Calculated properties

According to harmonic transition-state theory on RPBE//rev-vdW-DF2, the H-transfer step from adsorbed CHC(O)CC(C)O to the Mo(321) surface, CHC(O)CC(C)O* → CC(O)CC(C)O* + H* has a log10 of the rate constant of the forward reaction in s⁻¹ at 200 °C of 4.4, a log10 of the rate constant of the forward reaction in s⁻¹ at 300 °C of 6.0, a log10 of the rate constant of the forward reaction in s⁻¹ at 400 °C of 7.1 and a log10 of the backward rate constant in site⁻¹ s⁻¹ at 300 °C and unit coverages of 5.1.